Within HSE12, WTaCo3Ir (R3m) is found to have an average DOS within approximately ±0.2 eV of the Fermi level of 0.410 states/eV per atom.
Cd3Zn5S4Se4 (P3m1) was studied in GLLB-SC, where its electron effective mass equals 0.14 m_e.